{"formula": "FeAs2", "sg": "I4/mcm", "xc": "PET-OMat-S (machine-learned potential)", "remark": "without LO-TO splitting", "highest zone-center phonon [cm-1]": 222}
{"formula": "cubic cadmium selenide", "sg": "F4̄3m", "case": "biaxially strained by -2% in the (110) plane", "xc": "LDA", "remark": "without LO-TO splitting", "highest zone-center phonon [cm-1]": 183, "experiment": "unstrained CdSe (zincblende, F-43m): zone-centre TO phonon = 169 cm⁻¹ (300 K)"}
{"formula": "Ba₂GeN₄Si", "sg": "I4̄", "xc": "r2SCAN+D3(BJ)", "remark": "without LO-TO splitting", "highest zone-center phonon [cm-1]": 895}
{"formula": "In5AlP4Sb2", "sg": "P3m1", "case": "-1.5% uniaxial strain along [1-100]", "xc": "SevenNet-l3i5 (machine-learned potential)", "remark": "without LO-TO splitting", "highest zone-center phonon [cm-1]": 408}
{"formula": "BaSrIr4Ge4", "sg": "Cmmm", "case": "on the lattice of SrCaIr4Ge4", "xc": "r²SCAN", "remark": "without LO-TO splitting", "highest zone-center phonon [cm-1]": 264}
{"formula": "GeNi₂Sc₂", "sg": "Immm", "case": "biaxially strained by +1% in the (010) plane", "xc": "PBEsol", "remark": "without LO-TO splitting", "highest zone-center phonon [cm-1]": 278}
{"formula": "LaNiP", "sg": "I4₁md", "xc": "MACE-MPA-0 (machine-learned potential)", "remark": "without LO-TO splitting", "highest zone-center phonon [cm-1]": 279}
{"formula": "Al₂Cu₄HfSr", "sg": "P6̄m2", "xc": "PBEsol", "remark": "without LO-TO splitting", "highest zone-center phonon [cm-1]": 324}
{"formula": "HfTaNi4Si4", "sg": "Cmmm", "case": "at 15 GPa", "xc": "r²SCAN", "remark": "without LO-TO splitting", "highest zone-center phonon [cm-1]": 605}
{"formula": "L12-ordered CoPt₃", "xc": "HSE06", "remark": "without LO-TO splitting", "highest zone-center phonon [cm-1]": 206}
{"formula": "CdSe₂Te₂Zn₃", "sg": "Pm", "xc": "Stillinger-Weber (force field)", "remark": "without LO-TO splitting", "highest zone-center phonon [cm-1]": 305}
{"formula": "SrHgIn2Ge", "sg": "I4mm", "case": "-1.6% biaxial strain in the (110) plane", "xc": "PBEsol", "remark": "without LO-TO splitting", "highest zone-center phonon [cm-1]": 198}
{"formula": "AuLaSe₂", "sg": "Pnnm", "xc": "WC", "remark": "without LO-TO splitting", "highest zone-center phonon [cm-1]": 222}
{"formula": "Eu4MgSe2Te3", "sg": "R3m", "xc": "PBEsol", "remark": "without LO-TO splitting", "highest zone-center phonon [cm-1]": 213}
{"formula": "AuPSr", "sg": "P6₃/mmc", "case": "same cell size and shape as SrAuAs", "xc": "r²SCAN", "remark": "without LO-TO splitting", "highest zone-center phonon [cm-1]": 168}
{"formula": "Cd₄SnTe₅", "sg": "R3̄m", "case": "same cell size and shape as Pb₄SnTe₅", "xc": "PBEsol", "remark": "without LO-TO splitting", "highest zone-center phonon [cm-1]": 113}